| Crystal | Case | Theory | Result |
|---|---|---|---|
| pair of neutral P and Au atoms in vacuum | unrestricted formalism, lowest electronic state obtained | scalar-relativistic r2SCAN | ⟨S**2⟩ at r = 2 Å 2.01 |
| pair of neutral Mg and Tc atoms in vacuum | unrestricted formalism, lowest electronic state obtained | scalar-relativistic r2SCAN | ⟨S**2⟩ at r = 1.8 Å 3.92; ⟨S**2⟩ at r = 2 Å 3.96; ⟨S**2⟩ at r = 2.2 Å 4.03; ⟨S**2⟩ at r = 2.4 Å 8.84 |
| pair of neutral O and Ne atoms in vacuum | unrestricted formalism, lowest electronic state obtained | scalar-relativistic r2SCAN | ⟨S**2⟩ at r = 0.3 Å 2.04; ⟨S**2⟩ at r = 0.35 Å 2.06; ⟨S**2⟩ at r = 0.4 Å 2.05; ⟨S**2⟩ at r = 0.45 Å 6.00; ⟨S**2⟩ at r = 0.5 Å 2.01; ⟨S**2⟩ at r = 0.6 Å 0.00 |
| pair of neutral Be and Bi atoms in vacuum | unrestricted formalism, lowest electronic state obtained | scalar-relativistic r2SCAN | ⟨S**2⟩ at r = 0.45 Å 0.75; ⟨S**2⟩ at r = 0.5 Å 0.75; ⟨S**2⟩ at r = 0.6 Å 0.75; ⟨S**2⟩ at r = 0.7 Å 0.76; ⟨S**2⟩ at r = 0.8 Å 0.76; ⟨S**2⟩ at r = 0.9 Å 0.76 |
| pair of neutral O and Ir atoms in vacuum | unrestricted formalism, lowest electronic state obtained | scalar-relativistic r2SCAN | ⟨S**2⟩ at r = 1.1 Å 0.76; ⟨S**2⟩ at r = 1.2 Å 0.76; ⟨S**2⟩ at r = 1.3 Å 0.76; ⟨S**2⟩ at r = 1.4 Å 0.77; ⟨S**2⟩ at r = 1.5 Å 0.77 |
| pair of neutral Zn and Ta atoms in vacuum | unrestricted formalism, lowest electronic state obtained | scalar-relativistic r2SCAN | ⟨S**2⟩ at r = 2.4 Å 8.76; ⟨S**2⟩ at r = 2.6 Å 8.77 |
| an isolated pair of neutral O and P atoms | lowest electronic state found, spin-unrestricted | scalar-relativistic r2SCAN | ⟨S**2⟩ at r = 0.1 Å 3.75; ⟨S**2⟩ at r = 0.125 Å 3.75; ⟨S**2⟩ at r = 0.15 Å 0.76; ⟨S**2⟩ at r = 0.2 Å 0.76; ⟨S**2⟩ at r = 0.25 Å 0.76; ⟨S**2⟩ at r = 0.3 Å 0.76 |
| an isolated pair of neutral Ca and Te atoms | lowest electronic state found, spin-unrestricted | scalar-relativistic r2SCAN | ⟨S**2⟩ at r = 0.25 Å 2.01; ⟨S**2⟩ at r = 0.3 Å 2.02; ⟨S**2⟩ at r = 0.35 Å 2.01; ⟨S**2⟩ at r = 0.4 Å 0.00; ⟨S**2⟩ at r = 0.45 Å 0.00; ⟨S**2⟩ at r = 0.5 Å 2.01 |
| pair of neutral Zr and Sb atoms in vacuum | unrestricted formalism, lowest electronic state obtained | scalar-relativistic r2SCAN | ⟨S**2⟩ at r = 1.4 Å 3.77; ⟨S**2⟩ at r = 1.5 Å 3.77; ⟨S**2⟩ at r = 1.6 Å 3.76; ⟨S**2⟩ at r = 1.8 Å 3.77; ⟨S**2⟩ at r = 2 Å 0.76; ⟨S**2⟩ at r = 2.2 Å 0.76 |
| pair of neutral Cr and Os atoms in vacuum | unrestricted formalism, lowest electronic state obtained | scalar-relativistic r2SCAN | ⟨S**2⟩ at r = 1.3 Å 2.01; ⟨S**2⟩ at r = 1.4 Å 2.01; ⟨S**2⟩ at r = 1.5 Å 2.02; ⟨S**2⟩ at r = 1.6 Å 2.09; ⟨S**2⟩ at r = 1.8 Å 2.86; ⟨S**2⟩ at r = 2 Å 3.57 |
| pair of neutral Al and In atoms in vacuum | unrestricted formalism, lowest electronic state obtained | scalar-relativistic r2SCAN | ⟨S**2⟩ at r = 1.1 Å 2.01; ⟨S**2⟩ at r = 1.2 Å 2.01; ⟨S**2⟩ at r = 1.3 Å 2.02; ⟨S**2⟩ at r = 1.4 Å 2.02; ⟨S**2⟩ at r = 1.5 Å 2.02; ⟨S**2⟩ at r = 1.6 Å 2.03 |
| pair of neutral Ge and In atoms in vacuum | unrestricted formalism, lowest electronic state obtained | scalar-relativistic r2SCAN | ⟨S**2⟩ at r = 1.4 Å 0.76; ⟨S**2⟩ at r = 1.5 Å 0.76; ⟨S**2⟩ at r = 1.6 Å 0.76; ⟨S**2⟩ at r = 1.8 Å 0.76; ⟨S**2⟩ at r = 2 Å 3.75; ⟨S**2⟩ at r = 2.2 Å 3.75 |